First-principles data

formula, case, functional, remark, energy of mixing from TaS2 and VS2 as such sheets [meV/atom]
Ta2VS6, sheet, SevenNet-0 (machine-learned potential), doubtful: the cell and its end members may not have kept one structure, -6.989